DFT results

LaY2Ag6Al6 in Fmmm / TM (remark: doubtful: it includes the strain energy of another functional's geometry) / energy relative to the composition-weighted average of YAg$_{2}$Al$_{2}$ and LaAg$_{2}$Al$_{2}$ in their I4/mmm forms: -0.001 meV/atom